We ran r²SCAN on MnFe2Ni (space group P4/mmm) and found that its mass density is 7.62 g/cc, its energy above the lowest-energy combination of other phases is 154 meV per atom, its E_coh is 4.30 eV atom⁻¹ and its DOS(E_F) is 0.62 per eV per atom.
We ran r²SCAN+U on Ca7Mg2N6 (space group C2/m) and found that its shear modulus is 44 GPa and its modulus of elasticity is 113 GPa.
When K2TlIn3O6 (space group C2/m) is calculated with HSE06, the calculated smallest valence-to-conduction band separation at the same k-point is 2.90 eV and the calculated E_gap with SO coupling is 2.82 eV.
When SrGe2 (space group I41/amd) is calculated with r²SCAN, the enthalpy of formation is -0.5 eV atom⁻¹.
We ran r²SCAN+U, with HSE06's ε∞ on BeCo2Al6O12 (space group R-3m) and found that its highest optical phonon frequency for q → 0 including the nonanalytic term is 985 cm⁻¹.
We ran r²SCAN on AgPdTeO6 (space group P-31c) and found that its enthalpy of formation is -0.6 eV atom⁻¹.
We ran r²SCAN on Ag37Bi2 (space group P-3) and found that its volume is 18 Å3/atom.
When HfS2 (space group Ibam) is calculated with HSE06, the calculated smallest valence-to-conduction band separation at the same k-point is 2.02 eV.
We ran PBEsol on NpZr2C2N (space group P4/nmm) (remark: the magnetic order is undecided) and found that its largest site-resolved magnetic moment is 2.19 μB, its J_s is 0.00 T, its spin polarization ratio at the Fermi energy (absolute value) is 0.00 % and its energy by which FM order is favored over the best competing order is -2 meV per magnetic atom.
We ran r²SCAN+rVV10 on ordered TiSnW0.5Mo0.5O7(001) (space group P-1) and found that its semi-local DFT ionization potential (IP) is 8.83 eV and its electron affinity E_ea calculated with a semilocal XC functional is 6.82 eV.
We ran r²SCAN on Li2HgAl2S5 (space group C2) and found that its mass density is 3.42 g/cc, its energy above the lowest-energy combination of other phases is 27 meV per atom and its E_coh is 3.76 eV atom⁻¹.
We ran r²SCAN+rVV10 on CsIn2Al2Sb3Te2 (space group P-4m2) and found that its volume is 34 Å3/atom.
When BaTa2O6 (space group P-31m) is calculated with derived from the study of a defect (r²SCAN, against HSE06's band edges), and from the study of self-trapping (r²SCAN, with the carrier's self-interaction removed), the energy to replace an electron hole with H⁺ is -1.55 eV.
We ran r²SCAN, against HSE06's band edges on H_{i} in ordered In0.5Al0.5Sb (space group I-42d) and found that its donor transition level below the conduction band minimum is 0.64 eV, its acceptor charge transition level referenced to the VBM is 0.57 eV, its depth of the deepest CTL from the closest band edge is 0.57 eV and its formation energy of H_i⁺ at the VBM is 1.36 eV.
We ran r²SCAN on Sc2CoGe6 (space group C2/m) and found that its volume is 17 Å3/atom.
When TiGeO4 (space group P2/c) is calculated with r²SCAN, at 300 K with vibrations, the phonon-corrected volume V at 300 K from the r2SCAN meta-GGA is 9.79 Å3/atom.
We ran r²SCAN on the (010) surface of K2MgO2 (space group Ibam) and found that its semi-local DFT ionization potential (IP) is 2.96 eV and its electron affinity E_ea calculated with a semilocal XC functional is -0.44 eV.
We ran the study of a defect (r²SCAN+rVV10, against HSE06's band edges) on H_{i} in B14As3P11 (space group R3m) and found that its defect formation enthalpy at mid-gap E_F under the growth conditions most favourable to the defect is 3.05 eV.
When Cu2AuPS4 (space group I-4) is calculated with HSE06+D3, the enthalpy of formation is -0.2 eV atom⁻¹.
When GaGeH3CO3 (space group R-3) is calculated with DD-RSH-CAM, the calculated band gap energy E_g from DD-RSH-CAM is 8.01 eV.
When ordered In2Se2.5S0.5(201) (space group C2/m) is calculated with r²SCAN, the IP is 6.1 eV.
When the (011) surface of Co2(SeO3)F2 (space group Pnma) is calculated with r²SCAN+U, the IP is 6.6 eV.
We ran r²SCAN on CuZn2AlS4 (space group Pc) and found that its magnetization M is 0.0 μB per atom.
We ran r²SCAN+U+rVV10 on pyrochroite Mn(OH)2 (space group P-3m1) and found that its energy of exfoliation is 37.7 meV/Å^2 and its exfoliation energy excluding the vdW contribution is 22.5 meV/Å^2.
We ran r²SCAN on BaAgScTe3 (space group Cmcm) and found that its enthalpy of formation is -1.3 eV atom⁻¹.
We ran PET-MAD corrected by r²SCAN+U, by classical dynamics on Ba2Bi2O5 (space group Pnnm) (element: O, temperature: 1200, vacancies: 2) and found that its log10 of the O tracer diffusion coefficient (or its upper bound) at 1200 K with 2% O vacancies, from MD with a DFT-corrected potential is -6.19 cm²/s and its log O-ion conductivity (or upper bound) at 1200 K with 2% O vacancies is -0.75 log₁₀ of S/cm.
In the lab, In2TiO5 (Pnma) shows a density of 6280 kg/m³. When In2TiO5 (space group Pnma) is calculated with r²SCAN, the mass density is 6.23 g/cc, the energy above the lowest-energy combination of other phases is 0 meV per atom and the E_coh is 5.36 eV atom⁻¹.
We ran r²SCAN on ZrZnGe(101) (space group Pnma) and found that its surface energy σ is 1.3 J/m2.
Measurements on PbS (Fm-3m) find a density of 7.5 g/cm³ (300 K) and a cohesive energy of 574.2 kJ/mol (298.15 K, atomisation enthalpy at 298 K). When PbS (space group P21/c) is calculated with r²SCAN+rVV10, the mass density is 7.46 g/cc, the energy above the lowest-energy combination of other phases is 39 meV per atom and the E_coh is 3.72 eV atom⁻¹.
Experiment gives BaTaO2N (perovskite, Pm-3m) an optical gap of 1.9 eV (powder, 298 K, diffuse reflectance onset). When BaTaO2N (space group Cmcm) is calculated with HSE06, the calculated band gap is 2.0 eV.
When AlZr6N8 (space group Fm-3m) is calculated with r²SCAN, the volume is 12 Å3/atom.
When MgPd3S4 (space group I4/mmm) is calculated with r²SCAN, the volume is 16 Å3/atom.